Simulation summary

CaV3O8 (C2/m) by r²SCAN -> net magnetization 0.08 μB per atom
Cl1 O3 Se1 Tm1 (Pnma), (0 1 0) surface plane, film thickness 6.9 Å by TM -> conduction band minimum below the vacuum level 6.47 eV
Ba3 F3 N1 (P21/m), (0 1 0) surface plane, film thickness 10.0 Å by HISS -> computed smallest direct gap 1.855 eV
Pd5SnP (P4/mmm), In substituting for Sn, 1 in 4 by r²SCAN+SOC -> mean density of states in a window of roughly ±0.4 eV centred on EF 0.345 states/eV per atom
Br4 Pd1 Tl2 (P4/mmm), neutral thallium antisite on the palladium site, 28 atoms/cell by GGA-PBEsol -> net spin magnetisation per cell 0.982 μ_B, maximum site-projected spin moment 0.181 μ_B
SrMg2Ir4Si4 (I-42m), Ge substituting for Si, 1 in 12 by rMS-RPBEl -> mean density of states in a window of roughly ±0.4 eV centred on EF 0.382 states/eV per atom
Al1 Cu5 Pt6 (Cmmm) by EAM (force field) (remark: doubtful: it relaxed to a cell whose proportions differ from the given one's by over 8%) -> volume per atom 13.2 Å^3/atom
t-HfO2, (1 0 1) surface plane, film thickness 5.8 Å by GGA-PBEsol -> conduction band minimum below the vacuum level 2.44 eV [observed: HfO2 (phase not stated): electron affinity 2.5 eV]
Ag1 Ni2 Sn4 (R-3m), (10-11) surface plane, film thickness 10.9 Å by r²SCAN -> avg. NN distance rNN 2.604 Å, geometric slab thickness excluding atomic radii 9.661 Å, shortest interatomic distance 2.558 Å
Br3 Ca3 Sb1 (Pm-3m), tin replacing antimony, site fraction 1/4 by r²SCAN -> energy of substitution 2.52 eV
CsNiBr3 (P63/mmc), (11-20) surface, 7.4 Å film by HSE -> conduction band minimum below the vacuum level 3.11 eV
Ga2 Pd1 Rh1 Ti2 (P-6m2) by BEEF-vdW -> mean density of states in a window of roughly ±0.4 eV centred on EF 0.614 states/eV per atom
Ge1 Si1 (P1), gallium replacing silicon (site 6 of 7), site fraction 1/14 by HSE -> computed max. energy gap near EF 0.759 eV, computed electronic gap between occupied and empty levels 0.000 eV [observed: Si0.5Ge0.5 (alloy, amorphous): optical gap 1.45 eV (film, hydrogenated a-Si,Ge:H, about 50 at.% Ge, glow discharge, Tauc plot)]
Ag5Cu2 (I4/mmm), (101) surface, 11.3 Å film by GGA-PBEsol -> electron work function 4.42 eV
In2 Pd1 Zr1 (Cmcm), (0 0 1) surface plane, film thickness 13.9 Å by r²SCAN-L (remark: doubtful: it includes the strain energy of another functional's geometry) -> surface energy per unit area 1.30 J/m²
Bi2Sb2S3Se3, P substituting for Sb (6-fold site) in a sheet, 1 in 12 by LDA (remark: doubtful) -> E_vac − E_VBM 5.55 eV
Ta3MoW2Al2 (I4mm) by MACE-MPA-0 (machine-learned potential) -> Voigt–Reuss–Hill shear modulus 75.07 GPa, Young's modulus (Voigt–Reuss–Hill average) 200.5 GPa, highest Gamma-point phonon wavenumber of the calculated cell 277.4 cm-1, E_mix (ref. Ta2WAl and Mo2WAl, both P4/mmm) -4.724 meV/atom, νH 0.335, longitudinal wave velocity of the polycrystalline aggregate 4.742 km/s
WRhAl2 (Cmmm) by GGA-PBEsol -> volume per atom 14.2 Å^3/atom
Pd1 Te1 (R-3m), selenium replacing tellurium, site fraction 1/14 by HSE (remark: doubtful: it includes the strain energy of another functional's geometry) -> energy of substitution 0.30 eV
Cu3 Ir2 (R-3m), (10-11) surface plane, film thickness 9.2 Å by HSE (remark: doubtful: it includes the strain energy of another functional's geometry) -> surface energy per unit area 2.26 J/m²
Ti2W2C3 (C2/m), (001) surface, 15.4 Å film by r²SCAN -> avg. NN distance rNN 2.061 Å, geometric slab thickness excluding atomic radii 13.79 Å, shortest interatomic distance 1.936 Å
ZrSSe (P2/m), sheet, 1 layer by vdW-DF -> conduction band minimum below the vacuum level 5.26 eV
Si1 Zn1 Zr2 (C2), hafnium replacing zirconium (next to 3 Si and 4 Zn), site fraction 1/14 by PET-OMat-S (machine-learned potential) -> energy of substitution 0.19 eV
AgZn2BO4 (I-42m), (100) surface, 9.5 Å film by HSE -> E_vac − E_VBM 7.28 eV